Compound  System  Method  Remark  Result
As-terminated GaAs(001)/Al₂O₃ heterostructure  As atom (bonded to 1 Al at 2.33 Å and 2 Ga at 2.38 to 2.41 Å; 3.8 Å from the defect's centre; 1.1 Å into the GaAs from the interface) at an As dangling bond (backed by two Ga) (charge -1; 0.5 Å into the GaAs from the interface) in a stack  PBEsol ΔSCF on HSE06 geometries  atoms' shifts narrowly missed their lab check; one small model of the interface  As 3d XPS chemical shift relative to the average binding energy inside defect-free GaAs -0.91 eV; As 3d core-level shift in the initial-state approximation, relative to the average for atoms inside the GaAs in the absence of the defect -1.05 eV; final-state contribution to the As 3d binding-energy shift relative to the mean line inside defect-free GaAs 0.14 eV
gallium(III) arsenide  complex formed by Mg on the Ga site and antisite As on the Ga sublattice, charge +1, atom: As with 3 Ga at 2.42 to 2.43 Å and 1 Mg at 2.53 Å, 2.5 Å from the defect  PBEsol ΔSCF on r²SCAN geometries  such values missed their lab check; one k-point can split like atoms by about 0.3 eV  ΔE_B(As 3d) relative to the perfect crystal -0.27 eV